Calculated properties

| Crystal | System | Method | Remark | Result |
|---|---|---|---|---|
| film of hexagonal zirconium (101̄1) on titanium dioxide (110) (P4₂/mnm) | - | r²SCAN+rVV10 with HSE06 band edges | this method failed a lab check: a barrier's change between two metals on one substrate | Schottky barrier Φ_n 0.37 eV; Schottky barrier Φ_p 3.00 eV |
| HfRu on BAs(110) | - | r²SCAN with HSE06 band edges | this method failed its lab check | Schottky barrier Φ_n 1.48 eV; Schottky barrier Φ_p 0.29 eV |
| TiCu₂Al contact on silicon (100) | - | r²SCAN with HSE06 band edges | this method failed its lab check | Schottky barrier Φ_n 0.35 eV; Schottky barrier Φ_p 0.77 eV |
| Sc₅Si₃ contact on InAlP₂ (110) | - | r²SCAN with HSE06 band edges | this method failed its lab check | Schottky barrier Φ_n 0.72 eV; Schottky barrier Φ_p 1.52 eV |
| HfRh contact on gallium nitride (0001̄) | - | r²SCAN with HSE06 band edges | this method failed its lab check | Schottky barrier Φ_n 0.99 eV; Schottky barrier Φ_p 2.16 eV |
| Er₃Si₅ contact on germanium (111) | - | r²SCAN with HSE06 band edges | 4f levels left out | Schottky barrier Φ_n 0.25 eV; Schottky barrier Φ_p 0.41 eV |
| film of cubic Cu₃Au (100) on orthorhombic Ba₂PdF₆ (100) | - | r²SCAN+rVV10 with HSE06 band edges | this method failed a lab check: a barrier's change between two metals on one substrate | Schottky barrier Φ_n 1.05 eV; Schottky barrier Φ_p 2.98 eV |
| lanthanum monosilicide contact on silicon (100), with interfacial S | - | r²SCAN with HSE06 band edges | this method failed its lab check | Schottky barrier Φ_n 0.25 eV; Schottky barrier Φ_p 0.86 eV |
| In substituting for Si at the WSi₂(110)/Si(111) interface | 1.95×10¹⁴ per cm² | HSE06 | an idealized interface; the same calculation in r2SCAN failed its lab check | barrier height for electrons (Φ_B,n) 0.64 eV; barrier height for hole injection from the contact 0.52 eV |
| zirconium diboride contact on O-terminated diamond (100) | - | r²SCAN with HSE06 band edges | this method failed its lab check | Schottky barrier Φ_n 3.12 eV; Schottky barrier Φ_p 2.18 eV |
| Im-3m V(111) on P-3m1 SrZn2P2(0001) | - | r²SCAN+rVV10 with HSE06 band edges | this method failed a lab check: a barrier's change between two metals on one substrate | Schottky barrier Φ_n 0.31 eV; Schottky barrier Φ_p 1.13 eV |
| iridium (001)/tungsten trioxide (1̄01) (monoclinic tungsten trioxide type) | - | r²SCAN+rVV10 with HSE06 band edges | - | Schottky barrier Φ_n 0.06 eV |